Computed values

Formula  Symmetry  System  Theory  Remark  Result
am-Ga2O3  -  Ga atom (neighbours O at 1.83 and 1.91 Å; H at 1.56 Å; nearest metal Ga at 2.70 Å; 1.12 Å from the defect) at an O vacancy with one H 2.1 Å away (charge 0; as H on metal; the missing O was bonded to 3 Ga; the metals nearest to the vacant site are Ga at 1.1 Å, Ga at 1.8 Å, Ga at 3.0 Å, Ga at 3.5 Å and Ga at 3.7 Å)  LAK on r²SCAN geometries  a learned potential made the glass; this form is never the stable one in HSE06  s-projected atomic spin population (PAW sphere) 0.005 electrons; α minus β p-electron population in the atom's PAW sphere 0.104 electrons; d-projected spin population within the atomic PAW sphere 0.020 electrons
ordered Hf0.5Zr0.5O2  No. 7  Ga_Hf-H_i associate, polar orthorhombic phase, Hf and Zr in alternate (001) planes, charge -1, spin 1/2, about C1 symmetry, nucleus: Hf with 7 O at 2.05 to 2.25 Å, 3.39 Å from the atom with the most spin  PBEsol on HSE06 geometries  this charge is never the stable one  net unpaired spin inside the atomic Voronoi polyhedron 0.004 electrons